Simulation summary

## single In atom on free-standing monolayer 1H-MoS2 with a single Mo vacancy
r2SCAN+rVV10 results
remark: not checked against measurements; leaving the opening costs more
ΔE‡ for passage through the sheet from the most stable site: 1.79 eV

## single Pt atom on suspended 1H-MoS2 monolayer with a nearest opposite-face pair of S vacancies at 6% biaxial tension
RPBE on r2SCAN+rVV10 geometries results
remark: not checked against measurements; this method shows no barrier at that structure
ΔE‡ for passage through the sheet from the most stable site: -0.05 eV

## one Rh atom on free-standing graphene with a divacancy whose 4 rim atoms are replaced by N and O in turn
r2SCAN+rVV10 results
remark: not checked against measurements; leaving the opening costs more
ΔE‡ for passage through the sheet from the most stable site: 1.59 eV

## one W atom on free-standing monolayer InSe with one Se vacancy in the upper face
r2SCAN+rVV10 results
remark: not checked against measurements; may not be converged; the highest hop lies on one face, not in the crossing; assumes that the spin changes freely; leaving the opening costs more
ΔE‡ for passage through the sheet from the most stable site: 3.93 eV

## lone tin atom on a free-standing one-layer InSe membrane with one missing Se atom in the top face
rev-vdW-DF2 on r2SCAN+rVV10 geometries results
remark: not checked against measurements; assumes that the spin changes freely
ΔE‡ for passage through the sheet from the most stable site: 1.98 eV

## single Ti atom on freestanding pristine monolayer 1H-WSe2
r2SCAN+rVV10 results
remark: not checked against measurements; the highest hop lies on one face, not in the crossing; assumes that the spin changes freely; a lower state that displaces an atom of the sheet isn't counted
ΔE‡ for passage through the sheet from the most stable site: 0.94 eV

## single Co adatom on a free-standing pristine 1T-PtS2 monolayer
rev-vdW-DF2 on r2SCAN+rVV10 geometries results
remark: not checked against measurements
ΔE‡ for passage through the sheet from the most stable site: 2.24 eV

## one Ti atom on free-standing monolayer 1H-MoS2 with two neighbouring S vacancies in the upper face
rev-vdW-DF2 on r2SCAN+rVV10 geometries results
remark: not checked against measurements
ΔE‡ for passage through the sheet from the most stable site: 3.06 eV

## lone manganese atom on a free-standing one-layer GaS membrane with one missing S atom in the top face
rev-vdW-DF2 on r2SCAN+rVV10 geometries results
remark: not checked against measurements; leaving the opening costs more
ΔE‡ for passage through the sheet from the most stable site: 2.60 eV

## isolated Ir atom on suspended defect-free single-layer 2H-WSe2, strained 4% biaxially in tension
rev-vdW-DF2 on r2SCAN+rVV10 geometries results
remark: not checked against measurements
ΔE‡ for passage through the sheet from the most stable site: 1.59 eV

## one Ta adatom on unsupported monolayer 1H-MoS2 with both S sites of one vertical column occupied by O
r2SCAN+rVV10 results
remark: not checked against measurements; a lower state that displaces an atom of the sheet isn't counted
ΔE‡ for passage through the sheet from the most stable site: 2.97 eV

## lone nickel atom on a free-standing one-layer GaSe membrane with one missing Se atom in the top face
RPBE on r2SCAN+rVV10 geometries results
remark: not checked against measurements
ΔE‡ for passage through the sheet from the most stable site: 2.33 eV

## one Pd adatom on free-standing monolayer 1H-MoS2 with a 21.8° pentagon-heptagon tilt boundary containing S-S bonds
rev-vdW-DF2 on r2SCAN+rVV10 geometries results
remark: not checked against measurements; assumes that the spin changes freely; leaving the opening costs more
ΔE‡ for passage through the sheet from the most stable site: 1.10 eV

## one Re atom on a free-standing trigonal-prismatic (1H) MoS2 monolayer with two adjacent S top-bottom pairs missing
HSE06+rVV10 on r2SCAN+rVV10 geometries results
remark: not checked against measurements; leaving the opening costs more
ΔE‡ for passage through the sheet from the most stable site: 1.87 eV

## single In atom on free-standing monolayer 1H-WSe2 with a single W vacancy
r2SCAN+rVV10 results
remark: not checked against measurements; leaving the opening costs more
ΔE‡ for passage through the sheet from the most stable site: 1.84 eV

## isolated Hf atom on a suspended pristine GaSe monolayer
HSE06+rVV10 on r2SCAN+rVV10 geometries results
remark: not checked against measurements; the highest hop lies on one face, not in the crossing; assumes that the spin changes freely; a lower state that displaces an atom of the sheet isn't counted
ΔE‡ for passage through the sheet from the most stable site: 2.65 eV